Formula  Functional  Remark  ΔH of reaction at 298 K [kJ mol⁻¹]  Reaction Gibbs free energy (T = 100 °C, p = 1 bar) [kJ mol⁻¹]  Reaction Gibbs free energy (T = 200 °C, p = 1 bar) [kJ mol⁻¹]  Reaction Gibbs free energy (T = 300 °C, p = 1 bar) [kJ mol⁻¹]  Reaction Gibbs free energy (T = 400 °C, p = 1 bar) [kJ mol⁻¹]
gas-phase conversion of AlCl3 to Al(NH2NH)Cl2 via protonolysis by N2H4 with release of HCl  ωB97M-V//ωB97X-D3(BJ)  -  39.5  42.7  43.2  43.6  43.7
gas-phase silylation TiCpCl3 + SiH4 → Ti(SiH3)Cl3 + CpH  ωB97M-V//ωB97X-D3(BJ)  not checked against measurements  180.9  168.4  165.5  162.6  159.8